Computed values

[DD-r²SCANH] In2AlN3 (space group #164): theoretical smallest valence-to-conduction band gap at the same k-point = 2.462 eV
[PBEsol] LiBaBO3 (space group #12): theoretical smallest valence-to-conduction band gap at the same k-point = 4.123 eV